Simulation summary

When the reaction of adsorbed Al(CH3)2 with adsorbed MoF5 to form adsorbed Al(CH3)2F and MoF4 on Mo(110) is calculated with harmonic transition-state theory on RPBE//rev-vdW-DF2 (remark: a pose with a barely broken bond is lower; only an estimate, as no saddle converged), the log10 of the reverse rate coefficient in s⁻¹ per surface site at 300 °C, for unit coverages of the reacting species is 3.3.

We ran harmonic transition-state theory on rev-vdW-DF2 on the reaction Ni(acac)* → Ni* + acac* on Al/Ni-terminated NiAl(110) precovered with 6.4 O per nm² (0.94 nm² cell, acac: acetylacetonate) (remark: this method missed its lab check on clean surfaces' barriers; the saddle has no imaginary mode on a rigid slab; the search may have missed a lower arrangement of the layer) and found that its log10 of the reverse rate coefficient in s⁻¹ per surface site at 300 °C, for unit coverages of the reacting species is 9.4.

We ran harmonic transition-state theory on rev-vdW-DF2 on Ta(CH3CH(CH2)CH3)Cl4(ad) → TaCl4(ad) + CH3CH(CH2)CH3(ad) on Al3Ta(110) (Al-terminated) (remark: this method missed its lab check on barriers; the program warned about an electronic state) and found that its log10 of the reverse rate coefficient in s⁻¹ per surface site at 300 °C, for unit coverages of the reacting species is -1.2.

We ran harmonic transition-state theory on RPBE//rev-vdW-DF2 on SiCH2CHCH2* dissociation to CH2CHCH2* and Si* on NiSi(111) with mixed Ni/Si termination and found that its log10 of the reverse rate coefficient in s⁻¹ per surface site at 300 °C, for unit coverages of the reacting species is 5.6.

We ran harmonic transition-state theory on RPBE//rev-vdW-DF2 on the reaction Sc(CH3NC(CH3)NCH2)* → Sc* + CH3NC(CH3)NCH2* on Al/Sc-terminated Al3Sc(111) precovered with 12.1 N per nm² (lateral cell area: 1.16 nm²) (remark: the surface itself rearranges; the layer rearranges into a higher form than its reference, and a lower one may exist; the layer has a lower arrangement that the search missed; counts from the reactant's rearranged layer; the top may be too high, as its layer is in a higher form than the reactant's; may include a further rebuilding of the surface; only an estimate, as no saddle converged) and found that its log10 of the reverse rate coefficient in s⁻¹ per surface site at 300 °C, for unit coverages of the reacting species is -2.9.

We ran harmonic transition-state theory on optB88-vdW//rev-vdW-DF2 on Rh(PF3)4* → Rh(PF3)3* + PF3* on Rh(111) (remark: the same calculation in rev-vdW-DF2 missed its lab check on barriers; a bond is so stretched that an adsorbate may be little more than its pieces) and found that its log10 of the reverse rate coefficient in s⁻¹ per surface site at 300 °C, for unit coverages of the reacting species is -3.8.

When the reaction Si2H6* → SiH3SiH2* + H* on Si-terminated C54-TiSi2(111) precovered with 10.3 Cl per nm² (1.36 nm² cell) is calculated with harmonic transition-state theory on optB88-vdW//rev-vdW-DF2 (remark: the same calculation in rev-vdW-DF2 missed its lab check on clean surfaces' barriers; the surface itself rearranges; the layer rearranges into a lower form than its reference; an adsorbed state may be short-lived; the layer rearranges into a higher form than its reference, and a lower one may exist; the layer has a lower arrangement that the search missed; the barrier may be too high, as the path starts above the reactants' lowest state; counts from the reactant's rearranged layer; the top may be too high, as its layer is in a higher form than the reactant's; may include a further rebuilding of the surface), the log10 of the reverse rate coefficient in s⁻¹ per surface site at 300 °C, for unit coverages of the reacting species is -3.4.

We ran harmonic transition-state theory on rev-vdW-DF2 on the reaction H2* → 2 H* on Ru(0001) precovered with 2.0 tmm per nm² (1.02 nm² cell, tmm: trimethylenemethane) (remark: this method missed its lab check on clean surfaces' barriers) and found that its log10 of the reverse rate coefficient in s⁻¹ per surface site at 300 °C, for unit coverages of the reacting species is 6.8 and its log10 of the reactive sticking probability at 300 °C, assuming no blocking by the layer is 0.0.

When the Al(C2H5)3F* + TiF3* ⟶ Al(C2H5)2F* + Ti(C2H5)F3* step at the Al-terminated γ-TiAl (110) slab is calculated with harmonic transition-state theory on rev-vdW-DF2 (remark: this method missed its lab check on barriers), the log10 of the reverse rate coefficient in s⁻¹ per surface site at 300 °C, for unit coverages of the reacting species is 0.1.

We ran harmonic transition-state theory on rev-vdW-DF2 on dissociation of adsorbed AlH3(N(CH3)3) into adsorbed AlH2(N(CH3)3) and an adsorbed H atom on the (0001) surface of Co (remark: this method missed its lab check on barriers; it probably has a faster way to split) and found that its log10 of the reverse rate coefficient in s⁻¹ per surface site at 300 °C, for unit coverages of the reacting species is 12.0 and its log10 of the reaction probability per gas-surface collision at 300 °C is 0.0.

When the reaction Al(CH3)2(Cp)* → Al(CH3)(Cp)* + CH3* on Al/Co-terminated CoAl(110) is calculated with harmonic transition-state theory on RPBE//rev-vdW-DF2 (remark: no saddle, as the path falls straight to the products), the log10 of the reverse rate coefficient in s⁻¹ per surface site at 300 °C, for unit coverages of the reacting species is -0.1 and the log10 of the reaction probability per gas-surface collision at 300 °C is -8.3.

We ran harmonic transition-state theory on optB88-vdW//rev-vdW-DF2 on the transfer of one iodine atom from SiI3N(C(CH3)(NCH3))(CH3)* to the Si-terminated (011) face of RhSi (MnP structure, b < a < c) to leave SiI2N(C(CH3)(NCH3))(CH3)* (remark: the same calculation in rev-vdW-DF2 missed its lab check on barriers) and found that its log10 of the reverse rate coefficient in s⁻¹ per surface site at 300 °C, for unit coverages of the reacting species is -4.4 and its log10 of the reaction probability per gas-surface collision at 300 °C is 0.0.

We ran harmonic transition-state theory on optB88-vdW//rev-vdW-DF2 on the reaction IrCp(CO)2* + O* → IrCp(CO)* + CO2* on Ir(211) (remark: the same calculation in rev-vdW-DF2 missed its lab check on barriers; a lower path, on which other bonds change too, may exist; only an estimate, as no saddle converged) and found that its log10 of the reverse rate coefficient in s⁻¹ per surface site at 300 °C, for unit coverages of the reacting species is 1.6.

We ran harmonic transition-state theory on RPBE//rev-vdW-DF2 on the CN(a) → C(a) + N(a) step on a CoSi2(111) slab with Si termination (remark: the surface itself rearranges; a much lower path may exist) and found that its log10 of the reverse rate coefficient in s⁻¹ per surface site at 300 °C, for unit coverages of the reacting species is 9.5.

When the elementary step NH3* + O* → NH2* + OH* on N/Ti-terminated TiN(100) is calculated with harmonic transition-state theory on RPBE//rev-vdW-DF2 (remark: no saddle was found on the path), the log10 of the reverse rate coefficient in s⁻¹ per surface site at 300 °C, for unit coverages of the reacting species is 12.5.

When Si2H6* + Cl* → SiH3SiH2* + HCl* on Si-terminated Mo5Si3(110) is calculated with harmonic transition-state theory on rev-vdW-DF2 (remark: this method missed its lab check on barriers; only an estimate, as no saddle converged; a reactant or product has no intact minimum), the log10 of the reverse rate coefficient in s⁻¹ per surface site at 300 °C, for unit coverages of the reacting species is 7.1.

When the conversion of the adsorbates Al(CH3CH(CH2)CH3)3Cl and RhCl2 into the adsorbates Al(CH3CH(CH2)CH3)2Cl and Rh(CH3CH(CH2)CH3)Cl2 on RhAl(110) terminated by a mixed Al–Rh layer is calculated with harmonic transition-state theory on RPBE//rev-vdW-DF2 (remark: an adsorbate has partly split; a much lower path may exist; further bonds break past the saddle), the log10 of the reverse rate coefficient in s⁻¹ per surface site at 300 °C, for unit coverages of the reacting species is -3.9.

We ran harmonic transition-state theory on r²SCAN+rVV10//rev-vdW-DF2 on the decomposition of adsorbed MoBr to Mo and Br adatoms on Si-terminated tetragonal-phase MoSi2(112) already carrying 12.1 O adatoms per square nanometer (lateral cell area: 1.24 nm²) (remark: the same calculation in rev-vdW-DF2 missed its lab check on clean surfaces' barriers; the surface itself rearranges; the layer rearranges into a higher form than its reference, and a lower one may exist; an adsorbed atom has sunk below the surface; the layer has a lower arrangement that the search missed; may include a further rebuilding of the surface) and found that its log10 of the reverse rate coefficient in s⁻¹ per surface site at 300 °C, for unit coverages of the reacting species is 9.2.

We ran harmonic transition-state theory on optB88-vdW//rev-vdW-DF2 on breakup of surface-bound P2 into 2 adsorbed P on TaSi2(10-12) terminated by Si (remark: the same calculation in rev-vdW-DF2 missed its lab check on barriers) and found that its log10 of the reverse rate coefficient in s⁻¹ per surface site at 300 °C, for unit coverages of the reacting species is 6.8.

We ran harmonic transition-state theory on r²SCAN+rVV10//rev-vdW-DF2 on the elementary step cyclo[CH(SiI2)CHCHCHCH]_ads → Cp_ads + SiI2_ads at the silicon-terminated NbSi2(10-12) surface (remark: the same calculation in rev-vdW-DF2 missed its lab check on barriers; the surface itself rearranges; further bonds break past the saddle) and found that its log10 of the reverse rate coefficient in s⁻¹ per surface site at 300 °C, for unit coverages of the reacting species is 3.2.

We ran harmonic transition-state theory on optB88-vdW//rev-vdW-DF2 on the reaction W(CO)6* + O* → W(CO)5* + CO2* on W(110) (remark: the same calculation in rev-vdW-DF2 missed its lab check on barriers; DFT didn't follow the whole path) and found that its log10 of the reverse rate coefficient in s⁻¹ per surface site at 300 °C, for unit coverages of the reacting species is -18.1.

When the reaction SiCl2F2* → SiClF2* + Cl* on Co/Si-terminated CoSi(100) is calculated with harmonic transition-state theory on rev-vdW-DF2 (remark: this method missed its lab check on barriers; DFT didn't follow the whole path), the log10 of the reverse rate coefficient in s⁻¹ per surface site at 300 °C, for unit coverages of the reacting species is -0.2 and the log10 of the reaction probability per gas-surface collision at 300 °C is -2.8.

When the reaction Hf(N(CH3)2)2(NH3)* → Hf(N(CH3)2)(NH3)* + N(CH3)2* on Hf/N-terminated HfN(100) is calculated with harmonic transition-state theory on optB88-vdW//rev-vdW-DF2 (remark: the same calculation in rev-vdW-DF2 missed its lab check on barriers; the program warned about an electronic state; a lower minimum than the products' lies just after the saddle), the log10 of the reverse rate coefficient in s⁻¹ per surface site at 300 °C, for unit coverages of the reacting species is 8.4.

When the reaction Al(CH3CH(CH2)CH3)2(hfac)* → Al(CH3CH(CH2)CH3)2* + hfac* on Al-terminated θ-CuAl2(001) (hfac: hexafluoroacetylacetonate) is calculated with harmonic transition-state theory on rev-vdW-DF2 (remark: this method missed its lab check on barriers; the surface itself rearranges; DFT didn't follow the whole path), the log10 of the reverse rate coefficient in s⁻¹ per surface site at 300 °C, for unit coverages of the reacting species is 6.5.